Calculations on SeZn (structure relaxed at the r²SCAN level) with G0W0 from r2SCAN yield a calculated electronic band gap of 2.81 eV. Experiment gives it a band gap of 2.6 eV (300 K).
Calculations on AlNdO3 perovskite [R-3c] with HSEsol (remark: 4f levels left out) yield a calculated electronic band gap of 5.77 eV.